DFT results

With r2SCAN meta-GGA, we obtain for Sr4HgAl6O14 (P42/mnm) a cell volume per atom of 17.0 Å^3/atom.
Calculations on Cu5Al9TiS20 (C2/m) with r2SCAN, from the Fermi surface yield an average Drude plasma frequency of 2.05 eV.
With r2SCAN+U, we obtain for NiTa2O6 (P42/mnm) a shear modulus G of 95 GPa and a Young's modulus of 249 GPa.
With HSE06 hybrid DFT, we obtain for ZnSi3ON4 (Cc) a theoretical electronic band gap of 5.00 eV.
Calculations on Na2InBO4 (I-4) with r2SCAN meta-GGA yield a bulk elastic modulus of 90 GPa.
With r2SCAN meta-GGA, we obtain for the (211) surface of FeBe2Si (F-43m) (remark: perhaps lowered by a distortion) an E_surf of 1.21 J/m^2.
Calculations on MnPtBe (I4mm) with r2SCAN meta-GGA (remark: the magnetic order is undecided) yield a magnetic moment of 1.36 μB per atom.
Calculations on Li3Pb2Lu3Te8 (R-3m) with r2SCAN+rVV10, with independent particles yield a k (film, λ = 248 nm) of 2.03 and a film refractive index at 248 nm of 1.80.
Calculations on Ca2HgGe (Fm-3m) with HSE06 hybrid DFT yield a theoretical electronic band gap of 0.05 eV.
Calculations on W2Tc5Ge2 (Cmcm) with r2SCAN meta-GGA yield a cell volume per atom of 14.5 Å^3/atom.
With AMSET without the carriers' screening of phonons (r2SCAN's bands fitted to HSE06's, with spin-orbit coupling), we obtain for Si19C4 (P-43n) (temperature: 900, bands: hse06, carriers: holes, doping: 19) a S (AMSET, p = 10¹⁹ cm⁻³, T = 900 K) of 444 μV/K, a p-type PF_max (AMSET, 900 K) of 33.2 μW/(cm K²), a (S²σ)_max for hole doping along the highest-PF axis (AMSET, T = 900 K) of 33.2 μW/(cm K²), an AMSET p-type PF_best/PF_worst at 900 K and the optimal doping for the best axis of 1.0 and a dimensionless figure of merit at 900 K, optimized over hole concentration, for an assumed phonon thermal conductivity of 2.05.
Calculations on the (100) surface of trithorium tetranitride (Th3N4) (I-43d) with r2SCAN meta-GGA (remark: may be polar) yield an E_surf of 1.35 J/m^2.